DFT results

Task: estimate the r2SCAN+rVV10 result for monoclinic (P21/c) ZrO2 with Si on 12.5% of the cation sites, with the dopants filling adjacent cation planes in turn, normal to the polar phase's a axis (stress-free, Zr28Si4O64 cell) (remark: not checked against measurements).
Answer: shortest edge of the pseudocubic cell 5.095 Å, middle edge of the pseudocubic cell 5.147 Å and longest edge of the pseudocubic cell 5.314 Å

Task: estimate the r2SCAN meta-GGA result for Al+Ta co-substituted HfO₂ with the tetragonal P42/nmc structure (cation-site fractions: 6.25% Al, 6.25% Ta) (stress-free, Hf₂₈Al₂Ta₂O₆₄ SQS supercell, one configuration) (remark: not checked against measurements; the tetragonal cell is distorted, and is tetragonal only on average).
Answer: shortest edge of the pseudocubic cell 5.042 Å, middle edge of the pseudocubic cell 5.082 Å and longest edge of the pseudocubic cell 5.245 Å